AlN(0001) (3 NH2 + 1 NH3 on every four surface Al atoms) with the surface product of N-H* + MoO2Cl2 → N-MoO2Cl* + HCl, reaction MoO2Cl* + H2 → MoHO2* + HCl, slab cell with a surface area of 1.00 nm²; rev-vdW-DF2//r2SCAN+rVV10 (remark: not checked against measurements; the adsorbed by-product has given its proton to another atom; the polar slab has an unscreened field; the precursor's own reaction is doubtful; the reference surface relaxed to a lower form); reaction energy (from the separated reactants to the adsorbed products): 1.20 eV; desorption energy of the gaseous product: 0.55 eV
clean Co(0001), ordered monolayer of the alkyne C10H18 (R-C≡CH → RCC* + ½ H2, R = octyl), surface density 3.81 molecules per nm², 1 in each cell; rev-vdW-DF2 (remark: not checked against measurements); reaction energy per molecule (from the uncoated surface and the gas, negative if favourable): -2.64 eV; reaction energy per area (from the uncoated surface and the gas, negative if favourable): -10.1 eV/nm²; work function of the uncoated surface: 5.22 eV
reaction [CH3][N]1[SiH]2[N]([CH3])[C]12[CH3]* → cyclo[C(CH3)(NCH3)N(CH3)SiH]* on Ir(111); optB88-vdW//rev-vdW-DF2 (remark: the same calculation in rev-vdW-DF2 missed its lab check; it probably has a faster way to split; further bonds break past the saddle; the top lies below the separated reactants or products); energy of the transition state relative to the gas-phase reactant: -3.51 eV
bare Cu(111), reaction Ta(NMe2)5 → C10H29N5Ta* + H* (by C-H scission; Ta(NMe2)5 = pentakis(dimethylamido)tantalum) at a full inhibitor layer of acetic acid (bound by AcOH → C2H3O2* + ½ H2; 6.7 per nm²), less one molecule per cell,, 1.48 nm² cell, gas at 10 Pa; transition-state theory on optB88-vdW//r2SCAN+rVV10 (remark: not checked against measurements; assumes that the H is carried off; the inhibitors move aside, over an unknown barrier; with estimated vibrations); log10 of the net rate per site in s⁻¹, ignoring competing reactions (150 °C): -11.2; log10 of the net rate per site in s⁻¹, ignoring competing reactions (250 °C): -9.4; log10 of the net rate per site in s⁻¹, ignoring competing reactions (350 °C): -8.2
AlN (wurtzite, overall cation-site occupancy: Mg 12.5%, Zr 12.5%, dopants only in every other basal plane), fully relaxed Al36Mg6Zr6N48 supercell; DFT-LDA; longitudinal sound speed along c at open circuit: 9.19 km/s
cubic Au (Fm-3m), freestanding (110) thin film (t = 0.73 nm), 5 monolayers, 300 K, transport along [1-10], projected onto atomic spheres; r2SCAN meta-GGA; share of the ballistic conductance (layer 1 from the top): 20.0 %; share of the ballistic conductance (layer 2 from the top): 20.3 %; share of the ballistic conductance (layer 3 from the top): 19.4 %
amorphous SiO2 with 4.1 OH per nm², tricarbonyl(trimethylenemethane)ruthenium adsorbed on a full inhibitor layer of acetic acid (bound by AcOH + OH* → C2H3O2* + H2O; 3.4 per nm²), 1.45 nm² cell; ωB97M-V//r2SCAN+rVV10 (remark: not checked against measurements; one patch of a glass that a learned potential made; the slab has a lower form); molecular adsorption energy (negative if bound): -0.66 eV
substitutional Cu on the Ti site in amorphous Ti42Si8N50, averaged over sites; RPBE on r2SCAN geometries (remark: not checked against measurements; a learned potential made the glass; some hops differ from the host atom's; sites were chosen for an easy hop of the host's atom); binding energy to a neighbouring Ti vacancy (positive if they attract): 0.19 eV
otherwise clean Si0.5Ge0.5(001)(2×1) of an unrelaxed epilayer lattice-locked to silicon, −2.0% biaxial strain, reaction BH* → B* + H* (decomposition of an adsorbed fragment; the group's H moves to a surface Ge atom that is bonded to its site) bridging neighbouring atoms of two dimers in one row (Si and Si), lateral cell area of 2.36 nm²; transition-state theory on r2SCAN+rVV10 (remark: this method missed its lab check on barriers; one random arrangement of the alloy; the reference surface relaxed to a lower form; the surface rearranged as it relaxed); log10 of the rate constant of crossing the barrier in s⁻¹ (400 °C): -1.2; log10 of the rate constant of crossing the barrier in s⁻¹ (600 °C): 2.2; log10 of the rate constant of crossing the barrier in s⁻¹ (800 °C): 4.3; log10 of the rate constant of crossing the barrier in s⁻¹ (1000 °C): 5.8
lone tungsten adatom on W(211); transition-state theory on r2SCAN+rVV10 with PBEsol's prefactor (remark: this method missed its lab check on barriers; the program warned about an electronic state; the slab's magnetism may be an artefact; the prefactor is assumed, and may be tenfold off); rate per path of exchange with a surface atom (25 °C): 5.5e-21 s⁻¹; rate per path of exchange with a surface atom (100 °C): 1.9e-14 s⁻¹; rate per path of exchange with a surface atom (250 °C): 5.6e-07 s⁻¹; rate per path of exchange with a surface atom (400 °C): 0.0077 s⁻¹
amorphous Si3N4 surface with 4.3 NH2 nm⁻² and 4.3 NH nm⁻², reaction N-H* + MoCl5 → N-MoCl4* + HCl at a full inhibitor layer of butylamine (bound by BuNH2 → C4H11N*; 1.7 per nm²), slab cell with a surface area of 1.16 nm²; r2SCAN+rVV10 (remark: an unconfirmed saddle; one patch of a glass that a learned potential made; the slab has a lower form); Bader charge of the reacting H atom at the transition state: 0.45 e; Bader charge of the reacting Mo atom at the transition state: 2.09 e; Bader charge of the reacting Cl atom at the transition state: -0.74 e
gaseous BH2(OMe), name: methoxyborane; binary-encounter-Bethe (BEB) theory on Hartree-Fock orbitals with an ωB97M-V threshold (remark: not checked against measurements); total electron-impact ionization cross section at 100 eV: 6.52 Å²; total electron-impact ionization cross section at 200 eV: 5.32 Å²; total electron-impact ionization cross section at 500 eV: 3.18 Å²; total electron-impact ionization cross section at 1000 eV: 1.95 Å²